Formula, System, Functional, Result
Ru(0001) (clean surface), "reaction Hf(OiPr)4 → C12H27HfO4* + H* (by C-H scission; Hf(OiPr)4 = tetraisopropoxohafnium), 1.57 nm² cell", r2SCAN+rVV10, dTS(C–H) of the bond cleaved in the reaction 1.48 Å; lower bound on the imaginary frequency of the transition state 867 cm^-1; zero-point energy difference between the transition state and the separated reactants -0.21 eV
bare Cu(111), "reaction CoCp2 → C10H9Co* + H* (by C-H scission; CoCp2 = bis(cyclopentadienyl)cobalt), 0.88 nm² cell", r2SCAN+rVV10, dTS(C–H) of the bond cleaved in the reaction 1.60 Å; lower bound on the imaginary frequency of the transition state 1164 cm^-1; zero-point energy difference between the transition state and the separated reactants -0.12 eV
W(110) (clean surface), "reaction benzotriazole → C6H4N3* + H* (by C-H scission), 1.13 nm² cell", r2SCAN+rVV10, dTS(C–H) of the bond cleaved in the reaction 1.57 Å; lower bound on the imaginary frequency of the transition state 1205 cm^-1
Mo(110) (clean surface), "reaction AcOH → C2H3O2* + H* (by C-H scission; AcOH = acetic acid), 1.12 nm² cell", r2SCAN+rVV10, dTS(C–H) of the bond cleaved in the reaction 1.53 Å; lower bound on the imaginary frequency of the transition state 1035 cm^-1